DFT results

formula  system  theory  remark  infrared intensity I_⊥ (per cell, field perpendicular to the surface plane) [km/mol]
amorphous SiO2 with 4.1 OH/nm²  band of the antisymmetric Si-C stretch of CH3 bonded to Si (mixed with the rock of CH3 bonded to Si; motion of the slab's own bonds; 2 modes per cell) at the reacting site after the step O-H* + SiMe3Cl → O-SiMe3* + HCl, 1.5 nm² cell  PBEsol  not checked against measurements; one small patch, and a learned potential made the glass; the product may have lower forms; less sure, as it couples to atoms that were held  26